First-principles data

We ran r2SCAN+rVV10 on the band of the antisymmetric Ge-H stretch of GeH3 bonded to Ge (2 modes per cell) at the reacting site after the step GeH4(g) → GeH3* + H* (at the two atoms of one dimer (bare Ge and bare Ge)) on H/Si(001)-(2×1) (fully covered apart from the reacting sites) (lateral cell size 2.4 nm²) (remark: not checked against measurements; this method's intensities are noisy on Si and Ge, and weak ones by twofold or more; the product may have lower forms) and found that its infrared intensity (per cell, field normal to the surface) is 29 km/mol.
When the band of the O-H stretch of OH bonded to Hf (the 3rd highest in wavenumber of 3 such; one mode per cell) at the reacting site before the step Hf-O-H* + HfCl4 → Hf-O-HfCl3* + HCl (earlier: HfCl4 binds at O-H and loses Cl as HCl, then H2O replaces the grafted group's Cl with OH, releasing HCl (three times)) on α-cristobalite SiO$_2$(101) slab bearing 4.9 single silanols (≡Si-OH) per square nanometer of surface (lateral cell size 1.6 nm²) is calculated with PBEsol (remark: not checked against measurements; rough, from few k-points), the infrared intensity (per cell, summed over both in-plane directions) is 51 km/mol.